Compound  Space group  Case  Theory  Remark  Result  observed
Ba2ZrPbO6  P4/mmm  -  LDA  doubtful: it includes the strain energy of another functional's geometry  formation energy -2.85 eV/atom  -
Heusler MnCo$_2$Sn  -  ε$_{biax}$ = +0.5% in the (111) plane  GGA-PBEsol  -  lattice constant a 5.914 Å; density 9.360 g/cm³; mean distance to the nearest neighbour 2.545 Å; shortest distance from Co to its first shell of neighbours 2.543 Å; longest distance from Co to its first shell of neighbours 2.567 Å; strain normal to the (111) plane -0.305 %  unstrained MnCo2Sn (Cu2MnAl type, Fm-3m): a = 6.003 Å
Co1 Ir1 Lu2  No. 123  P = 5 GPa  r²SCAN  -  reflectance at 589 nm 48.88 %; refractive index at 589 nm 2.899; extinction coefficient at 589 nm 2.735; refractive index at 193 nm 1.749; extinction coefficient at 193 nm 2.268  -
BaPdZn3  Pm-3m  at 6 GPa  OFR2  -  density of states within about 0.2 eV of the Fermi level 0.485 states/eV per atom  -
BiInS3  R3m  -  LDA  -  hole mass (harmonic mean over directions) 0.796 m_e  -
C1 Si1 Ti1 V1  No. 164  -  r2SCAN+rVV10  -  calculated band gap 0.00 eV  -
Hf3 Pt1 Se8  No. 1  ε$_{biax}$ = -1% in the (001) plane  TM  -  calculated band gap 0.49 eV  -
FeCo3Ni3  I4mm  -  r²SCAN  -  magnetic moment 1.48 μB/atom  -
YCuS2  Pnma  -  OFR2  doubtful: it includes the strain energy of another functional's geometry  formation energy -1.51 eV/atom  -
As2 Si1 Zr6  No. 189  -  LDA  doubtful: it includes the strain energy of another functional's geometry  formation energy -0.95 eV/atom  -
Co1 Cu1 Ti2  No. 139  -  r²SCAN  -  density of states within about 0.2 eV of the Fermi level 0.785 states/eV per atom; spin polarisation near the Fermi level 1.69 %; largest spin moment on one atom 0.763 μB  -
Cu2 Ge1 Hg1 Se1 Te3  No. 8  lattice parameters set to Cu$_2$HgGeSTe$_3$ values  PBEsol+D3  -  density of states within about 0.2 eV of the Fermi level 0.069 states/eV per atom  -
ordered ScNb$_3$As$_{0.5}$P$_{1.5}$  No. 38  -  TM  doubtful: it includes the strain energy of another functional's geometry  formation energy -0.90 eV/atom  -
Ti4InSiC2  P-6m2  -  HSE12s  -  elastic constant C33 324.9 GPa; elastic constant C44 125.9 GPa; Poisson's ratio (Hill average) 0.195; longitudinal speed of sound in a polycrystal 7.845 km/s; transverse speed of sound in a polycrystal 4.829 km/s; elastic Debye temperature 663.4 K  -
Mo3 Ru2 V4  No. 164  P = 2 GPa  AM05  -  volume 13.7 Å³/atom  -
Fe7 Pd1  No. 47  -  MACE-MPA-0 (machine-learned potential)  without LO-TO splitting  highest zone-center phonon 265 cm-1  -
Br1 Ir1 Te1  No. 160  -  LDA  -  volume 24.6 Å³/atom  -
Re5 Ta4 Ti1  No. 123  -  r²SCAN  -  bulk modulus 283 GPa  -
O1 Sn1  No. 31  sheared by +6.75% between the [100] and [001] axes  r2SCAN+D3(BJ)  -  electron effective mass 0.36 m_e  -
Mn2FeAs  F-43m  -0.5% uniaxial strain along [111]  GGA-PBEsol  -  magnetic moment 0.75 μB/atom  -
C2 Sc1  No. 15  -  r²SCAN  -  density of states within about 0.2 eV of the Fermi level 0.270 states/eV per atom; shear modulus (Hill average) 44.55 GPa; Young's modulus (Hill average) 117.5 GPa; Poisson's ratio (Hill average) 0.319; longitudinal speed of sound in a polycrystal 7.138 km/s; transverse speed of sound in a polycrystal 3.683 km/s  -
O11 Sc2 Si4  No. 2  -  SevenNet-l3i5+D3(BJ) (machine-learned potential)  -  bulk modulus 62 GPa  -
NaRhF6  R-3  +1% biaxial strain in the (0001) plane  GGA-PBEsol  doubtful: the cell may not be fully relaxed  volume 14.9 Å³/atom  -
Cr1 Fe4 Pt18 V1  No. 139  ε$_{biax}$ = -0.8% in the (001) plane  PBEsol+DMFT  not the ground state  largest lasting moment of a d shell in the paramagnet 3.469 μB; largest instantaneous moment of a d shell 3.717 μB  -